Simulation summary

At the HSE06 level, C₂O₆Ti [C222] shows a calculated band-gap energy of 4.3 eV.